First-principles data

r2SCAN meta-GGA run on paraelectric NbLiO3 (space group R-3c, No. 167) finished: energy of formation = -2.8 eV/atom; vs experimental value: NbLiO3 (hexagonal, R3c): formation enthalpy -1365.2 kJ/mol, or -2.8299 eV/atom (298 K)
DFT (PBE) run on ordered CdSe0.5Te0.5 (space group P3m1, No. 156), (0001) in-plane biaxial strain of +3% finished: lattice constant a = 4.653 Å, lattice constant c = 7.228 Å, density = 5.285 g/cm³, mean distance to the nearest neighbour = 2.752 Å, shortest distance from Cd to its first shell of neighbours = 2.688 Å, longest distance from Cd to its first shell of neighbours = 2.866 Å
DFT (PBEsol) run on NbInBa2O6 (space group P4/mmm, No. 123), (001) in-plane biaxial strain of +3% (remark: doubtful: the gap is so narrow that the bands may be inverted) finished: hole mass (harmonic mean over directions) = 0.684 m_e
DFT (PBEsol) run on NiZrSi2 (space group Pmn21, No. 31) finished: lattice constant a = 3.845 Å, lattice constant b = 5.638 Å, lattice constant c = 5.180 Å, density = 6.095 g/cm³, mean distance to the nearest neighbour = 2.441 Å, shortest distance from Ni to its first shell of neighbours = 2.342 Å